Computed values

1. otherwise H-terminated Ge(110), reaction Si4H10(g) → Si2H5* + Si2H5* (dissociative adsorption) at two bonded surface atoms (bare Ge and bare Ge), 1.36 nm² cell: transition-state theory on r²SCAN+rVV10 (remark: this method missed its lab check on barriers) log10 of the rate constant of crossing the barrier in s⁻¹ (from the adsorbed state, 300 °C) 5.8, log10 of the rate constant of crossing the barrier in s⁻¹ (from the adsorbed state, 400 °C) 6.8, log10 of the rate constant of crossing the barrier in s⁻¹ (from the adsorbed state, 500 °C) 7.6
2. 2H-WSe₂, manganese on the tungsten site: r²SCAN+rVV10 Bader charge of the Mn atom (defect charge 0) 0.93 e, Bader charge of the Mn atom (defect charge -1) 0.95 e, Bader charge of the Mn atom (defect charge -2) 1.01 e
3. amorphous InGaZnO4, O atom (bonded to 2 Ga and 2 Zn at 1.89 to 2.29 Å), defect-free, quenched sample 5: LAK on r²SCAN geometries (remark: such values missed their lab check; a learned potential made the glass) quadrupole coupling C_Q of ¹⁷O -1.55 MHz
4. indium-doped wurtzite AlN (16.7% of cation sites) with dopants filling consecutive basal planes in turn, stress-free, Al40In8N48 cell, single domain: PBEsol (remark: the same calculation in r2SCAN+rVV10 missed its lab check) piezoelectric constant d33 5.4 pm/V, piezoelectric constant d31 -2.5 pm/V, piezoelectric constant d15 -4.4 pm/V, piezoelectric constant d33,f of a clamped film (along c) 3.92 pm/V
5. monoclinic Ga₂O₃, magnesium on the gallium site neighboring the hydrogen interstitial, in its lowest form at each charge: HSEsol (remark: the supercell may bias an open shell's anisotropy; not checked against measurements) slope of the formation energy with tensile biaxial strain in the (001) plane (charge +1, Fermi level at the valence band top) -103 meV/%, slope of the formation energy with tensile strain under uniaxial stress along [100] (charge +1, Fermi level at the valence band top) -42 meV/%
6. the gas-phase reaction AlH2Cl → AlHCl + H: rev-vdW-DF2//PBE0-D3(BJ) (remark: not checked against measurements) reaction enthalpy at 298 K 339.4 kJ/mol
7. a 3-atom Pt cluster on bare TiN(100), lowest form found, unreacted with the surface: r²SCAN+rVV10 (remark: this method missed its lab check) binding energy per atom against isolated adatoms (positive if bound) 0.62 eV, energy to detach one atom as an isolated adatom 1.22 eV, energy per atom relative to the bulk metal 1.19 eV, binding energy per atom against free atoms (positive if bound) 4.92 eV
8. single gas-phase pair of neutral Na and Cs atoms, lowest electronic state found, positive if the Cs end is positive: scalar-relativistic r²SCAN dipole moment (0.6 Å apart) 4.08 D, dipole moment (0.7 Å apart) 4.98 D, dipole moment (0.8 Å apart) 5.21 D, dipole moment (0.9 Å apart) 4.83 D, dipole moment (1 Å apart) 4.36 D, dipole moment (1.1 Å apart) 4.02 D
9. hexagonal GaN [P6₃mc], wurtzite structure, in compression along [0001], other stresses relaxed: r²SCAN Young's modulus (at small strain) 360 GPa
10. W(110) (clean surface), methoxo(methyl)bis(methylcyclopentadienyl)hafnium adsorbed on a full inhibitor layer of butanethiol (bound by BuSH → C4H9* + S* + ½ H2; 2.7 per nm²), less one molecule per cell,, 1.48 nm² cell: transition-state theory on optB88-vdW//r²SCAN+rVV10 (remark: not checked against measurements; with estimated vibrations) Arrhenius activation energy of molecular desorption (250 °C) 1.15 eV, log10 of the rate constant of molecular desorption in s⁻¹ (150 °C) 5.0, log10 of the rate constant of molecular desorption in s⁻¹ (250 °C) 7.7, log10 of the rate constant of molecular desorption in s⁻¹ (350 °C) 9.4
11. SiI4 adsorbed on Si-terminated PtSi(011) (axes b < a < c): rev-vdW-DF2 (remark: a pose with a barely broken bond is lower; some starts fell apart, so it may be short-lived) longest I-Si bond length within the adsorbate 2.50 Å
12. O vacancy near the interface of SiO₂ on the polar faces of 4H-SiC, 0.9 Å into the amorphous SiO2 from interface 1, the Si face, (0001), of 4H-SiC against SiO2, at a site bonded to 2 Si: HISS (remark: one site in one model; shallow levels aren't counted) stable charge with the Fermi level at the VBM of 4H-SiC 2 e, stable charge with the Fermi level at the CBM of 4H-SiC 0.00 e
13. β-Si₃N₄(0001) surface with 6.0 OH groups and 6.0 NH groups per nm², etch step (*N)2(*NH)Si(OH) + HF(g) → (*N)(*NH)SiF(OH) + *NH (HF breaking the Si-N back bond (to *N), with a neighbouring group of the surface as the proton's relay), 1.50 nm² cell: HSE06-D3(BJ)//r²SCAN+rVV10 with a ωB97M-V cluster correction (remark: not checked against measurements; the surface is metastable, as it has a lower form) adsorption energy before reaction (negative if bound) -0.50 eV, reaction energy (from the separated reactants to the product) 0.15 eV
14. amorphous In-Zn oxide (In:Zn = 1:3), O atom (bonded to 4 Zn at 1.87 to 2.26 Å), defect-free, quenched sample 3: r²SCAN with semicore states (remark: such values missed their lab check; a learned potential made the glass) quadrupole coupling C_Q of ¹⁷O 1.78 MHz
15. α-quartz SiO2 [P3221], Cd on Si's site, net spin 0 μB at charge 0 and 1 μB at charge -1: HISS (remark: it has rearranged away from the named sites; a lower electronic state was found; the carrier changes its orbital on the way; one vibration describes it poorly; such barriers missed their lab check, and real ones can be far lower) Marcus capture barrier (electron capture at charge 0) 0.05 eV, classical capture barrier from the configuration-coordinate curves (hole capture at charge -1) 0.09 eV, Marcus capture barrier (hole capture at charge -1) 0.07 eV
16. polar orthorhombic (Pca21) Hf₀.₅Zr₀.₅O₂ with Y on 6.25% of the cation sites and compensating vacancies on 1.56% of the O sites, (001) film at +1% biaxial strain, one quasi-random Hf15Zr15Y2O63 cell, single domain, axis 1 the long one and 3 along the polarization as counted from fluorite: LDA (remark: not checked against measurements) piezoelectric constant d33,f of a clamped film (along its normal) -4.87 pm/V
17. aq. reaction producing SiH₃(OH) + SiCl(OH)₂(OSiH₃) from HCl + Si(OH)₂(OSiH₃)₂, undissociated molecules at 1 mol/L in pure water, no explicit solvent: LC-ωPBE-D3(BJ)/SMD//B3LYP-D4 (remark: checked against only a few measurements) Gibbs energy of reaction at 25 °C 18.3 kJ/mol
18. reaction Ta(NH₂)₃(g) + e⁻ → Ta(NH₂)₂⁺(g) + NH₂(g) + 2e⁻: r²SCAN-D4//ωB97X-D3(BJ) (remark: not checked against measurements; a ground state's spin is unsure) thermochemical threshold energy at 0 K 10.36 eV
19. an O vacancy holding one H in amorphous In-Ga-Zn oxide (In:Ga:Zn = 1:3:2), mean over 5 sites with 2 Ga + 1 Zn around the site, Fermi level at the conduction band minimum, against ½O2 and ½H2: HSE06 (remark: a learned potential made the glass; not checked against measurements) formation energy (charge +1) 4.06 eV
20. RuAl(110) (clean surface), surface Ru atom (bonded to 6 Al and 4 Ru, and to Mg of the adsorbate; level with the adsorbate-free surface's top heavy atom; one of 2 alike) beside reacted MgCp2 (split into C5H5Mg (on Al and Ru) and C5H5 (on Ru)), coverage 1.00 per nm²: r²SCAN+rVV10 (remark: other products may be lower) shortest bond length Ru-Al 2.54 Å, longest bond length Ru-Al 2.61 Å, shortest bond length Ru-Ru 2.95 Å, longest bond length Ru-Ru 3.01 Å, bond length Ru-Mg (to the adsorbate) 2.94 Å
21. Co solute in the Σ19 (331)/[11̄0] symmetrical tilt grain boundary of fcc Cu, one solute atom per 1.11 nm²: RPBE (remark: only its sign in r2SCAN was checked against measurements) Rice-Wang change in the work of separation per solute atom (negative if embrittling) (solute at its most stable site on either fracture surface) 0.00 eV
22. SiH₄ on Si(100)-(2×1) with each dimer atom capped by a single Cl, coverage 0.85 per nm², intact: ωB97M-V//r²SCAN+rVV10 (remark: not checked against measurements) adsorption energy (negative if bound) -0.16 eV
23. the gas-phase dissociative ionization e⁻ + AlH2(hmds) → AlH(hmds) + H⁺ + 2 e⁻, hmds: bis(trimethylsilyl)amido: PBE0-D3(BJ)//ωB97X-D3(BJ) (remark: not checked against measurements) thermochemical threshold energy at 0 K 17.03 eV
24. initially bare AlN(101̄0), after replacing 2.2 N per nm² by 3 Br each, 0.93 nm² cell: r²SCAN+rVV10 mean Bader charge before the modification (surface Al bonded to 1 Br of the added atoms) 2.45 e, mean Bader charge after the modification (surface Al bonded to 1 Br of the added atoms) 2.47 e, mean length of the intact back bonds to N before the modification (surface Al bonded to 1 Br of the added atoms) 1.838 Å, mean length of the intact back bonds to N after the modification (surface Al bonded to 1 Br of the added atoms) 1.871 Å
25. N_O defect in a-In-Ga-Zn-O with a cation ratio of In:Ga:Zn = 10:1:1, at an O site originally bonded to Ga at 1.83 Å, Zn at 1.94 Å, In at 2.13 Å, Fermi level at the conduction band minimum, against ½N2 and ½O2: HISS (remark: a learned potential made the glass; not checked against measurements, and a related check on crystals missed; one site in one model; may include the glass's own relaxation) formation energy (charge +1) 5.77 eV, formation energy (charge -1) 4.50 eV
26. bare anatase TiO₂(001) surface, etch step CF4(g) → CF3 (on 1 O and 1 Ti) + F (on 1 Ti) (CF4 breaking its C-F bond), 1.28 nm² cell: RPBE//r²SCAN+rVV10 (remark: not checked against measurements) adsorption energy before reaction (negative if bound) 0.27 eV, reaction energy (from the separated reactants to the product) -1.79 eV
27. O interstitial in amorphous In-Ga-O (In:Ga = 1:2), at a site where it rests at charge 0 as a peroxide ion, with O bonded to Ga at 1.95 Å, In at 2.25 Å, and O bonded to Ga at 1.97 Å, In at 2.30 Å: r²SCAN (remark: a learned potential made the glass; not checked against measurements, and a related check on crystals missed; the RPA puts such levels lower in energy; one site in one model; includes a lasting rearrangement of the glass) transition level below conduction band (0/-2) 1.09 eV
28. the gas-phase dissociative electron attachment e⁻ + GeH2Br2 → GeHBr2⁻ + H: PBE0-D3(BJ)//ωB97X-D3(BJ) (remark: not checked against measurements) thermochemical threshold energy at 0 K 0.15 eV
29. tetragonal Pd₂Be [I4/mmm], (001) top surface, current in that plane and perpendicular to [100], single crystal with fully diffuse surfaces: r²SCAN + a Boltzmann size-effect model (remark: not checked against measurements; its bulk resistivity comes from a calculation that missed its lab check) square-wire resistivity at 295 K (5 nm wide) 15.1 μΩ cm, square-wire resistivity at 295 K (10 nm wide) 9.13 μΩ cm, square-wire resistivity at 295 K (20 nm wide) 6.04 μΩ cm
30. initially clean monoclinic ZrO₂(1̄11) with 10.5 HF per nm² adsorbed, removal of one surface atom as ZrF4(g), 1.33 nm² cell: RPBE//r²SCAN+rVV10 (remark: not checked against measurements; a rebuilt layer, which a real surface needn't reach; an upper bound) removal energy (at the easiest site found, with any ligands taken from the surface) 1.48 eV
31. CH₃NCH₂/RhAl(110) with mixed Al/Rh termination: rev-vdW-DF2 zero-point energy change on adsorption 0.05 eV, net Bader charge on the adsorbate -0.76 e, work function change on adsorption (one adsorbate per 1.01 nm²) -0.46 eV, highest harmonic wavenumber of the adsorbate 2975 cm-1
32. amorphous In-Ga-Zn-O (In:Ga:Zn = 4:2:3), O atom (bonded to 4 In; 3.07 Å from the defect) at interstitial H (charge -1; as a hydroxyl; nearest metals In at 2.6 Å, In at 2.7 Å, In at 2.8 Å, In at 2.8 Å and Zn at 3.1 Å): r²SCAN (remark: not checked against measurements; a learned potential made the glass; it may ionize in a larger cell; metals trap two of the electrons, and in HSE06 such forms are almost never as stable as charge +1; includes a lasting rearrangement of the glass; without the cell's charged background, about 0.2 eV higher per unit of positive charge; with the core hole its sign may differ) initial-state O 1s binding-energy shift (relative to its element's mean in the defect-free film) 0.50 eV, initial-state O 1s binding-energy shift (relative to the same atom without the defect) 0.14 eV